r2SCAN predicts that BaPdIn2Ge (I4mm) has a per-atom electron population of the occupied Ba(5p) states of 5.9, an occupied Ba 5p band center relative to the Fermi level of -13.59 eV, a per-atom electron population of the occupied Pd(4d) states of 9.4, an occupied Pd 4d band center relative to the Fermi level of -3.07 eV, a per-atom electron population of the occupied In(5s) states of 1.2 and an occupied In 5s band center relative to the Fermi level of -5.35 eV.

r2SCAN predicts that Sc2C (P-3m1) has a per-atom electron population of the occupied Sc(3d) states of 1.7, an occupied Sc 3d band center relative to the Fermi level of -1.81 eV, a per-atom electron population of the occupied C(2p) states of 3.5 and an occupied C 2p band center relative to the Fermi level of -2.25 eV.

r2SCAN predicts that CaGeWO6 (P-31c, no. 163) has a per-atom electron population of the occupied Ge(4s) states of 0.6, an occupied Ge 4s band center relative to the valence band maximum of -6.78 eV, a per-atom electron population of the occupied Ge(4p) states of 0.9, an occupied Ge 4p band center relative to the valence band maximum of -4.19 eV, a per-atom electron population of the occupied W(5d) states of 3.0 and an occupied W 5d band center relative to the valence band maximum of -3.86 eV.

r2SCAN gives V3CSe3 (P2_1/m, no. 11) a per-atom electron population of the occupied V(3d) states of 3.8, an occupied V 3d band center relative to the Fermi level of -2.60 eV, a per-atom electron population of the occupied C(2p) states of 3.4, an occupied C 2p band center relative to the Fermi level of -4.33 eV, a per-atom electron population of the occupied Se(4p) states of 4.5 and an occupied Se 4p band center relative to the Fermi level of -3.48 eV.